Mn2RhPt (Pmmm, orthorhombic), reaction: release_Mn / the RPA on a reaction (on r²SCAN's orbitals) / energy required to release solid manganese within the random phase approximation: 0.71 eV per Mn atom
Al3WO6 (R32, rhombohedral) / DFT (r2SCAN) / E_f: -2.75 eV per atom
Cr3Si4O12 (P21, monoclinic) / r²SCAN+U+rVV10 / V/N: 10.8 Å³/atom
TiP (F-43m, cubic) / DFT (r2SCAN) / shear modulus μ: 12 GPa / Young's modulus: 34 GPa
TiFe2Zn (Fm-3m, cubic) / DFT (r2SCAN) / E_f: -0.03 eV per atom
LaSbTe3 (P21/m, monoclinic) / r²SCAN+rVV10 / V/N: 35.9 Å³/atom
BiAlO3 (Pnma, orthorhombic), without spin polarization / DFT (r2SCAN) / D_calc: 7.07 g cm⁻³ / cohesive energy: 5.06 eV per atom; vs experiment: BiAlO3 (perovskite, R3c): density 8.201 g/cm³ (from unit-cell volume)
FePd2Cd (P4/mmm, tetragonal), double counting: fixed, bands: r2scan, kelvin: 600 / r²SCAN+DMFT at 600 K with a fixed double counting / relative DMFT spectral weight of the magnetic ions at the poorer gap edge (taken as 0 for no gap or a gap set by a wide band): 0.00 % / mean long-time local moment on iron in dynamical mean-field theory: 2.86 μB
Ir3O5 (C2/c) / DFT (r2SCAN) / V/N: 11.1 Å³/atom
RuAl2Si (R-3m, rhombohedral) / DFT (r2SCAN) / V/N: 16.5 Å³/atom
V2SiO6 (P21/m, monoclinic) / r²SCAN+U / V/N: 10.9 Å³/atom
PdP2S4 (P21/c, monoclinic), without spin polarization / r²SCAN+rVV10 / V/N: 20.4 Å³/atom